{"compound": "Si0.5Ge0.5(100)-(2×1):H (one H bonded to each dimer atom)", "system": "band of the Hf-N stretch of N bonded to two C and Hf (mixed with the rock of CH3 bonded to C; 2 modes per cell) at the reacting site after the step Si-H* + Hf(NEtMe)4 → Si-Hf(NEtMe)3* + HNEtMe, 1.2 nm² cell", "method": "DFT (PBEsol)", "remark": "one random arrangement of the alloy; the product may have lower forms", "average length of the stretching bonds [Å]": 2.006}
{"compound": "ReCl5 + CH3OH → Re(CH3O)Cl4 + HCl (gas-phase protonolysis)", "method": "transition-state theory with Eckart tunneling on ωB97M-V//ωB97X-D3(BJ)", "remark": "this method missed its lab check on rates; strong spin-orbit coupling is left out", "log10 of the high-pressure-limit rate constant (cm³ molecule⁻¹ s⁻¹) at 100 °C": -14.4, "log10 of the high-pressure-limit rate constant (cm³ molecule⁻¹ s⁻¹) at 200 °C": -14.3, "log10 of the high-pressure-limit rate constant (cm³ molecule⁻¹ s⁻¹) at 300 °C": -14.2, "log10 of the high-pressure-limit rate constant (cm³ molecule⁻¹ s⁻¹) at 400 °C": -14.1}
{"compound": "HfO2", "space_group": "Pca21", "system": "Al on Hf's site next to interstitial H, charge -1, spin 1/2, about C1 symmetry, nucleus: Hf with 7 O at 2.04 to 2.26 Å, 3.22 Å from the atom with the most spin", "method": "r2SCAN on HSE06 geometries", "remark": "this charge is never the stable one; the electron may be partly the host's own", "atomic spin population (Voronoi partitioning) [electrons]": 0.214}
{"compound": "gaseous Cu(acac)2", "system": "name: bis(acetylacetonato)copper", "method": "G0W0@ωB97X-D3(BJ)//ωB97X-D3(BJ)", "remark": "not checked against measurements", "binding energy of occupied level 25, counted from the highest, with levels of like energy grouped [eV]": 13.5, "binding energy of occupied level 26, counted from the highest, with levels of like energy grouped [eV]": 13.5, "binding energy of occupied level 27, counted from the highest, with levels of like energy grouped [eV]": 13.6, "binding energy of occupied level 28, counted from the highest, with levels of like energy grouped [eV]": 13.7, "binding energy of occupied level 29, counted from the highest, with levels of like energy grouped [eV]": 14.2, "binding energy of occupied level 30, counted from the highest, with levels of like energy grouped [eV]": 14.2}